Na2Cs (P63/mmc): calculated and measured properties

Lattice constant a. Calculations give 7.67 Å with DFT (PBEsol). In the lab it is 7.861 Å (hexagonal Laves-type, 223 K).

Lattice constant c. Calculations give 12.7 Å with DFT (PBEsol). In the lab it is 13.062 Å (hexagonal Laves-type, 223 K).